Compound, Space group, Theory, Result
KP4O6Cl, P6/mmm, rev-vdW-DF2, ρ 2.67 g/cc; energy relative to competing phases 89 meV atom⁻¹
Bi2CdPb, "R-3m, no. 166", GGA-PBE, ρ 9.50 g/cc; energy relative to competing phases 99 meV atom⁻¹; energy of cohesion 2.09 eV per atom; Fermi-level density of states 0.62 per eV per atom